Simulation summary

amorphous InGaZnO4 (cooled at 3 K/ps), In atom (bonded to 6 O; to 5 O without the defect; 2.53 Å from the defect) at interstitial H (charge -1; as a hydroxyl; nearest metals In at 2.3 Å, Ga at 2.5 Å, In at 2.5 Å, Ga at 2.8 Å and Zn at 3.0 Å) | HSE06 on r²SCAN geometries (remark: such values missed their lab check, which had only other elements; a learned potential made the glass; metals trap two of the electrons, and in HSE06 such forms are almost never as stable as charge +1) | C_Q (e²qQ/h) of ¹¹⁵In 378 MHz